Calculations on the (V_In + Sn_In) complex in CuAu-I ordered In₀.₅Ga₀.₅As (an ordered alloy, in its lowest form at each charge) with HSE06 (remark: it may have changed its form; not checked against measurements) yield a CTL (-1/-2) referenced to the valence band edge, +2% in-plane biaxial strain on (001) of 0.462 eV.

With HSE06, we obtain for N on O's site next to Sc on Hf's site in HfZrO4 in Pc (an ordered alloy, in its lowest form at each charge) (remark: the supercell may bias an open shell's anisotropy; its two charges lie on unlike sites or axes; a charge isn't stable at this strain; not checked against measurements) a CTL (+1/0) referenced to the valence band edge, +2% in-plane biaxial strain on (001) of 2.085 eV.